1. AlGa3In2Sb6 [Pmm2], +2.4% biaxial strain in the (100) plane: DFT (PBEsol) calculated band gap E_g 0.00 eV
2. HgMg2Pt [P63/mmc]: DFT (PBE) density of states N(E) averaged over approximately E_F ± 0.2 eV 0.451 states/eV per atom
3. Fe2O8Sb2Sr2Zn [I4/mmm]: PBE+D3(BJ) (remark: doubtful: the average over energy may be far from the value at the Fermi level itself, and can even change the other way) density of states N(E) averaged over approximately E_F ± 0.4 eV 0.303 states/eV per atom, spin polarization ratio near the Fermi energy -47.67 %
4. Bi2InSbSe6, atomically thin sheet: DFT (PBE) calculated band gap E_g 0.73 eV
5. K2Ni3O12Se4 [C2/m]: DFT (r2SCAN) largest atomic spin magnetic moment 1.690 μB
6. CuAu-type BiNa, at 1 GPa: CHGNet 0.3.0 (machine-learned potential) wavenumber of the lowest-lying optical phonon at the Brillouin zone centre (negative if imaginary) 77.04 cm^-1
7. O4SiTi [F-43m], +1.2% shear strain between [110] and [001]: PW91 (remark: doubtful) electron band mass 3.77 m_0
8. Al2InLa2Sb [Imm2]: DFT (r2SCAN) ΔE_f -0.69 eV/atom
9. Ir2CoNiSi4 [Pm]: MACE-MPA-0 (machine-learned potential) (remark: without LO-TO splitting) top zone-centre optical mode 450 cm^-1
10. BeCd2Se3 [P3m1]: DFT (PBE) calculated band gap E_g 1.01 eV
11. CuCd [Pm-3m], +0.5% biaxial strain in the (001) plane: optB88-vdW atomic volume 16.4 Å3/atom
12. La2NiGeO6 [P4/mmm]: AM05 net magnetic moment μ 0.05 Bohr magnetons per atom